First-principles data

r2SCAN+rVV10 fit to orders gives orthorhombic ordered CrSeI<sub>0.5</sub>Br<sub>0.5</sub> (Imm2) a magnon band width W<sub>mag</sub> (fit to spin configurations) of 88 meV, a Curie-Weiss temperature from energy mapping of 355 K and a mean-field magnetic transition temperature from exchange constants fitted to the energies of spin configurations of 355 K.